Calculations on BiSbTe3 (R3m) with DFT (LDA) (remark: doubtful: it includes the strain energy of another functional's geometry) yield a formation energy of -0.15 eV per atom.

Calculations on monoclinic germanium diarsenide (C2/m, no. 12) with PBEsol+D3(BJ) (remark: doubtful: it includes the strain energy of another functional's geometry) yield an energy of mixing from Ge and As in the R-3m structure of -29.10 meV/atom.

With DFT-PBEsol, we obtain for a P_Te center in monoclinic PtSeTe (P21/m, no. 11) (doped with 25% phosphorus) a lattice constant a of 4.927 Å, a lattice constant b of 3.854 Å, a lattice constant c of 6.664 Å, a mean distance from the doped site to its 3 nearest neighbours of 2.419 Å and a change in volume per atom of -4.580 %.

With DFT-r2SCAN, we obtain for a Bi_Sr center in Ruddlesden-Popper strontium orthotitanate (1-in-10 replacement) a lattice constant a of 3.908 Å, a lattice constant c of 12.62 Å, a mean distance from the doped site to its 9 nearest neighbours of 2.693 Å and a change in volume per atom of 0.762 %.